Simulation summary

## alpha-I₂Zr (P2₁/m, No. 11)
r2SCAN and r2SCAN+rVV10 results
highest longitudinal-optic (LO) polar mode frequency: 226 cm^-1

## orthorhombic AgSSrTe₂Y (Cmcm, No. 63), electron carriers
r2SCAN + spin-orbit coupling results
remark: The undoped crystal's own electrons and holes change the coefficient by 10 μV/K or more up to 10¹⁸ per cm³ at 900 K, and the second set's often at heavier doping and lower temperature too. Those values hang on the gap, and on giving electrons and holes the same relaxation time. r2SCAN usually makes a gap too narrow. HSE06 gives these bands a gap of 1.39 eV
Seebeck coefficient at 600 K and a carrier concentration of 1e+18 cm⁻³: -517 uV/K
Seebeck coefficient at 600 K and a carrier concentration of 1e+19 cm⁻³: -322 uV/K
Seebeck coefficient at 600 K and a carrier concentration of 1e+20 cm⁻³: -147 uV/K
Seebeck coefficient at 600 K and a carrier concentration of 1e+21 cm⁻³: -51 uV/K

## half-Heusler GeIrNb (F-43m, No. 216)
r2SCAN meta-GGA results
remark: signs depend on the cell's orientation
ionic contribution to the electro-optic coefficient r41: -0.78 pm/V

## rhombohedral As₂CaGa₂ (R-3m, No. 166), calculated at 300 K
r2SCAN meta-GGA results
phonon frequency below which 50% of the heat is carried for a grain size of 100 nm: 78 cm^-1
phonon frequency below which 90% of the heat is carried for a grain size of 100 nm: 164 cm^-1

## MgGaRhO4 (P4122)
r2SCAN meta-GGA results
remark: without LO-TO splitting
top zone-centre optical mode: 658 cm^-1

## Zn4Se3S (R3m), holes
HSE06 + spin-orbit coupling results
Seebeck coefficient at 600 K and a carrier concentration of 1e+18 cm⁻³: 554 uV/K
Seebeck coefficient at 600 K and a carrier concentration of 1e+19 cm⁻³: 359 uV/K
Seebeck coefficient at 600 K and a carrier concentration of 1e+20 cm⁻³: 183 uV/K
Seebeck coefficient at 600 K and a carrier concentration of 1e+21 cm⁻³: 76 uV/K

## tetragonal InIr₂SbTa₂ (I-42d, No. 122), calculated at 600 K
r2SCAN meta-GGA results
phonon frequency below which 50% of the heat is carried for a grain size of 100 nm: 81 cm^-1
phonon frequency below which 90% of the heat is carried for a grain size of 100 nm: 138 cm^-1

## monoclinic Al₂Se₅ (C2/m, No. 12)
r2SCAN + spin-orbit coupling results
undoped Seebeck coefficient at 900 K: -421 uV/K